Calculated properties

1. Al2S2Se (C2/m, no. 12): SevenNet-l3i5+D3(BJ) (machine-learned potential) VRH shear modulus G 18.77 GPa, Hill Young's modulus EH 47.01 GPa, VRH Poisson's ratio 0.252
2. GaPdLa2 (110) (P4/mmm, no. 123), 12.9 Å film: r2SCAN meta-GGA E_surf 0.84 J m⁻²
3. rock-salt ScN (Fm-3m), La substituting for Sc, 1 in 16: DFT (PBEsol) calculated highest occupied to lowest unoccupied eigenvalue gap 0.081 eV
4. NbTa2TiC4 (P4mm, no. 99), Sc-for-Ta substitution (site 1 of 2), 1 in 8: DFT-LDA (remark: doubtful: it includes the strain energy of another functional's geometry) substitutional energy -0.53 eV
5. CuAgS6 (C2/m, no. 12): TM (remark: doubtful: it includes the strain energy of another functional's geometry) E_f -0.02 eV atom⁻¹
6. Cu2LiKCl4 (001) (I222, no. 23), 12.0 Å film: DFT (PBEsol) ionization potential 5.34 eV
7. Ga2TiHf2 (100) (P4/mbm, no. 127), 6.9 Å film: r2SCAN meta-GGA magnetic moment per atom 0.49 μ_B/atom
8. ZrGe (110) (Pnma, no. 62), 5.1 Å film: HISS+SOC (remark: doubtful: it includes the strain energy of another functional's geometry) E_surf 1.59 J m⁻²
9. SnCdAsSb (11-20) (R3m, no. 160), 4.4 Å film: DFT (PBEsol) ionization potential 5.01 eV
10. AlGaIn4N6 (R3, no. 146), C-for-N substitution (next to 4 In), 1 in 12: HSE06 hybrid DFT (remark: doubtful: a hybrid seldom loses a moment, so this one has probably kept a false state from its start) calculated widest DOS gap near the Fermi level EF 0.967 eV, calculated highest occupied to lowest unoccupied eigenvalue gap 0.000 eV, net spin magnetisation per cell 0.000 Bohr magnetons, largest on-site spin moment 0.000 Bohr magnetons
11. Al2Ni2Ru3Ti3 (010) (Amm2, no. 38), 4.1 Å film: r2SCAN+rVV10 work function Φ 4.45 eV
12. Al3In5P7As (R3m, no. 160), Sb-for-P substitution (site 6 of 7), 1 in 28: DFT (PBEsol) substitutional energy 0.88 eV
13. W2V (I4/mmm, no. 139), Ti-for-vanadium substitution, 1 in 9: r2SCAN meta-GGA mean density of states in a window of roughly ±0.4 eV centred on EF 0.590 states/eV per atom
14. TaNb7N4 (P3m1), B substituting for N (site 2 of 4), 1 in 16: r2SCAN meta-GGA mean density of states in a window of roughly ±0.4 eV centred on EF 0.420 states/eV per atom
15. MgGeP2O8 (C2/m): DFT (PBEsol) calculated widest DOS gap near the Fermi level EF 3.422 eV, calculated highest occupied to lowest unoccupied eigenvalue gap 3.422 eV
16. AlZnCa (C2/m, no. 12), Au-for-Zn substitution, 1 in 12: r2SCAN+rVV10 mean density of states in a window of roughly ±0.4 eV centred on EF 0.424 states/eV per atom
17. alpha-IrV (100) (Cmmm, no. 65), 5.8 Å film: HSE12s mean density of states in a window of roughly ±0.2 eV centred on EF 0.560 states/eV per atom
18. Cu3SbS4 (P-43m, no. 215): DFT (PBEsol) mean density of states in a window of roughly ±0.4 eV centred on EF 0.355 states/eV per atom, VRH shear modulus G 24.62 GPa, Hill Young's modulus EH 67.11 GPa, elastic modulus C11 103.1 GPa, elastic modulus C12 70.98 GPa, elastic modulus C44 32.79 GPa
19. TiZrSn2S4Se4 (P-1, no. 2): PET-OMAD-S (machine-learned potential) (remark: doubtful: it includes the strain energy of another functional's geometry) E_f -0.80 eV atom⁻¹
20. Zn2Ta3N (P4_132, no. 213), C-for-N substitution, 1 in 4: HSE06 hybrid DFT calculated highest occupied to lowest unoccupied eigenvalue gap 0.000 eV
21. ZnHg2Cd3Se6 (Pm, no. 6), As-for-Se substitution (site 5 of 6), 1 in 12: PBEsol+D3 calculated highest occupied to lowest unoccupied eigenvalue gap 0.000 eV
22. Ir2Si (Pnma), Pt substituting for Ir (site 1 of 2), 1 in 16: MS0 mean density of states in a window of roughly ±0.4 eV centred on EF 0.481 states/eV per atom
23. AlCoY2 (P4/mmm, no. 123): PBEsol+DMFT largest local d moment surviving at long times in the paramagnet 0.740 Bohr magnetons, largest instantaneous d-shell moment m_inst 1.598 Bohr magnetons, effective mass enhancement 2.401
24. ZrTiAg, (101) film, about 10 Å thick, with Li for the outermost Ag: HSE06 hybrid DFT (remark: doubtful) work function Φ 3.31 eV
25. Zr3Ni2Ge4 (C2/m, no. 12): r2SCAN meta-GGA minimum interatomic distance 2.306 angstrom
26. Ag3Au2, (0001) slab, about 12 Å thick ({111} on the underlying cubic axes), with Cu for the outermost Ag: LDA+SOC mean density of states in a window of roughly ±0.2 eV centred on EF 0.320 states/eV per atom
27. GaPd2Mn (100) (I4/mmm, no. 139), 7.9 Å film: DFT (PBEsol) work function Φ 4.49 eV
28. Zr3AgZn2 (P4/mmm): DFT (PBEsol) mean density of states in a window of roughly ±0.4 eV centred on EF 0.886 states/eV per atom
29. Zn4IrY (F-43m, no. 216), neutral vacancy on the Zn sublattice, 24-atom cell: r2SCAN meta-GGA calculated widest DOS gap near the Fermi level EF 0.786 eV, calculated highest occupied to lowest unoccupied eigenvalue gap 0.000 eV
30. SiSn (11-20) (P6_3mc, no. 186), 6.3 Å film, hydrogen-capped: DFT-LDA calculated electronic band gap 1.97 eV
31. Hg3BeTe3S (R3m, no. 160): DFT (PBEsol) reciprocal of the direction-averaged inverse hole effective mass 0.114 m0, VRH shear modulus G 15.61 GPa, Hill Young's modulus EH 42.17 GPa, maximum zone-centre vibrational frequency of the computational cell 526.2 1/cm, ΔE_mix vs. P-43m BeHg3Te4 and P-43m BeHg3S4 20.75 meV per atom, VRH Poisson's ratio 0.351
32. CoCu6Al (P4/mmm), neutral Al vacancy, 32-atom cell: HISS mean density of states in a window of roughly ±0.4 eV centred on EF 0.221 states/eV per atom, net spin magnetisation per cell 0.000 Bohr magnetons, largest on-site spin moment 1.986 Bohr magnetons